DFT results

* 4H-SiC (P63mc), W on C's site, 4H polytype, hexagonal (h) C site, neutral, W relaxed off the site, like an interstitial beside a vacancy, 1e20 defects/cm³: PBEsol (partly with r2SCAN force constants) + T-matrix and Boltzmann transport (remark: the same calculation in r2SCAN missed its lab check; from a small supercell, whose images affect the defect strongly) average rate of phonon scattering by defects at 2 THz from bond-stiffness changes alone 0.40 ns⁻¹, average rate of phonon scattering by defects at 3 THz from bond-stiffness changes alone 2.1 ns⁻¹, average rate of phonon scattering by defects at 4 THz from bond-stiffness changes alone 7.7 ns⁻¹, average rate of phonon scattering by defects at 6 THz from bond-stiffness changes alone 90 ns⁻¹, average rate of phonon scattering by defects at 8 THz from bond-stiffness changes alone 190 ns⁻¹, average rate of phonon scattering by defects at 12 THz from bond-stiffness changes alone 170 ns⁻¹